Simulation summary

the bands' velocities (r2SCAN, with PBEsol's spin-orbit correction) run on ZrSnGe (space group Cmcm) finished: unscreened plasma frequency (r2SCAN, spin-orbit corrected where applicable) = 3.39 eV
the bands' velocities (r2SCAN, with PBEsol's spin-orbit correction) run on post-perovskite NaIrO3 finished: unscreened plasma frequency (r2SCAN, spin-orbit corrected where applicable) = 2.30 eV
the bands' velocities (r2SCAN, with PBEsol's spin-orbit correction) run on HfZr2C3 (space group P-3m1) finished: unscreened plasma frequency (r2SCAN, spin-orbit corrected where applicable) = 3.24 eV
the bands' velocities (r2SCAN, with PBEsol's spin-orbit correction) run on Sn4SbTe3 (space group R-3m), spin-orbit: if heavy finished: unscreened plasma frequency (r2SCAN, spin-orbit corrected where applicable) = 3.97 eV
the bands' velocities (r2SCAN, with PBEsol's spin-orbit correction) run on Sc3Hf2N4 (space group C2/m), spin-orbit: if heavy finished: unscreened plasma frequency (r2SCAN, spin-orbit corrected where applicable) = 3.34 eV
the bands' velocities (r2SCAN, with PBEsol's spin-orbit correction) run on BiCuSe (space group Pmn2_1) finished: unscreened plasma frequency (r2SCAN, spin-orbit corrected where applicable) = 3.33 eV
the bands' velocities (r2SCAN, with PBEsol's spin-orbit correction) run on Ta5Mo3 (space group P4/mmm) finished: unscreened plasma frequency (r2SCAN, spin-orbit corrected where applicable) = 6.46 eV
the bands' velocities (r2SCAN, with PBEsol's spin-orbit correction) run on NbNi4Au (space group F-43m) finished: unscreened plasma frequency (r2SCAN, spin-orbit corrected where applicable) = 2.13 eV
the bands' velocities (r2SCAN, with PBEsol's spin-orbit correction) run on CuSb3 (space group R-3m) finished: unscreened plasma frequency (r2SCAN, spin-orbit corrected where applicable) = 8.06 eV
the bands' velocities (r2SCAN, with PBEsol's spin-orbit correction) run on Sc5TeS5 (space group C2/m) finished: unscreened plasma frequency (r2SCAN, spin-orbit corrected where applicable) = 3.58 eV
the bands' velocities (r2SCAN, with PBEsol's spin-orbit correction) run on LaTe (space group P6_3/mmc), spin-orbit: if heavy finished: unscreened plasma frequency (r2SCAN, spin-orbit corrected where applicable) = 3.00 eV
the bands' velocities (r2SCAN, with PBEsol's spin-orbit correction) run on Hf3ZrBN3 (space group Pm-3m) finished: unscreened plasma frequency (r2SCAN, spin-orbit corrected where applicable) = 5.59 eV
the bands' velocities (r2SCAN, with PBEsol's spin-orbit correction) run on Th2C2As (space group C2/m), spin-orbit: if heavy finished: unscreened plasma frequency (r2SCAN, spin-orbit corrected where applicable) = 3.66 eV
the bands' velocities (r2SCAN, with PBEsol's spin-orbit correction) run on Ta8W (space group I4/mmm) finished: unscreened plasma frequency (r2SCAN, spin-orbit corrected where applicable) = 6.63 eV
the bands' velocities (r2SCAN, with PBEsol's spin-orbit correction) run on HfZrIr2 (space group Cmcm) finished: unscreened plasma frequency (r2SCAN, spin-orbit corrected where applicable) = 3.98 eV
the bands' velocities (r2SCAN, with PBEsol's spin-orbit correction) run on Pd2Te3 (space group R-3m) finished: unscreened plasma frequency (r2SCAN, spin-orbit corrected where applicable) = 4.05 eV
the bands' velocities (r2SCAN, with PBEsol's spin-orbit correction) run on ZrTa2B4 (space group Immm) finished: unscreened plasma frequency (r2SCAN, spin-orbit corrected where applicable) = 3.59 eV
the bands' velocities (r2SCAN, with PBEsol's spin-orbit correction) run on Nb4SnC2 (space group Cmcm) finished: unscreened plasma frequency (r2SCAN, spin-orbit corrected where applicable) = 2.97 eV
the bands' velocities (r2SCAN, with PBEsol's spin-orbit correction) run on TaSe (space group R-3m) finished: unscreened plasma frequency (r2SCAN, spin-orbit corrected where applicable) = 1.60 eV
the bands' velocities (r2SCAN, with PBEsol's spin-orbit correction) run on WRu4Ga3 (space group Im-3m), spin-orbit: if heavy finished: unscreened plasma frequency (r2SCAN, spin-orbit corrected where applicable) = 4.15 eV
the bands' velocities (r2SCAN, with PBEsol's spin-orbit correction) run on Zr2Sb (space group I4/mmm) finished: unscreened plasma frequency (r2SCAN, spin-orbit corrected where applicable) = 3.60 eV
the bands' velocities (r2SCAN, with PBEsol's spin-orbit correction) run on Pt7Cu (space group Fm-3m) finished: unscreened plasma frequency (r2SCAN, spin-orbit corrected where applicable) = 6.12 eV
the bands' velocities (r2SCAN, with PBEsol's spin-orbit correction) run on rock-salt HfN (space group Fm-3m) finished: unscreened plasma frequency (r2SCAN, spin-orbit corrected where applicable) = 9.17 eV
the bands' velocities (r2SCAN, with PBEsol's spin-orbit correction) run on TaFeP (space group Pnma) finished: unscreened plasma frequency (r2SCAN, spin-orbit corrected where applicable) = 1.78 eV
the bands' velocities (r2SCAN, with PBEsol's spin-orbit correction) run on BiSc4Te3 (space group R3m), spin-orbit: if heavy finished: unscreened plasma frequency (r2SCAN, spin-orbit corrected where applicable) = 2.71 eV
the bands' velocities (r2SCAN, with PBEsol's spin-orbit correction) run on Ni3Ti-type HfPt3 finished: unscreened plasma frequency (r2SCAN, spin-orbit corrected where applicable) = 1.70 eV
the bands' velocities (r2SCAN, with PBEsol's spin-orbit correction) run on HfZr4C4 (space group I4/m) finished: unscreened plasma frequency (r2SCAN, spin-orbit corrected where applicable) = 3.36 eV
the bands' velocities (r2SCAN, with PBEsol's spin-orbit correction) run on Y3Sb2Te (space group P-3m1) finished: unscreened plasma frequency (r2SCAN, spin-orbit corrected where applicable) = 3.69 eV
the bands' velocities (r2SCAN, with PBEsol's spin-orbit correction) run on Ti2SbP (space group P6_3/mmc) finished: unscreened plasma frequency (r2SCAN, spin-orbit corrected where applicable) = 2.16 eV
the bands' velocities (r2SCAN, with PBEsol's spin-orbit correction) run on Y3TaPd12 (space group P4/mmm) finished: unscreened plasma frequency (r2SCAN, spin-orbit corrected where applicable) = 3.35 eV
the bands' velocities (r2SCAN, with PBEsol's spin-orbit correction) run on HfNi2ZnAl4 (space group I4/mmm) finished: unscreened plasma frequency (r2SCAN, spin-orbit corrected where applicable) = 4.55 eV
the bands' velocities (r2SCAN, with PBEsol's spin-orbit correction) run on Hf3ZrN4 (space group P63/mmc) finished: unscreened plasma frequency (r2SCAN, spin-orbit corrected where applicable) = 3.94 eV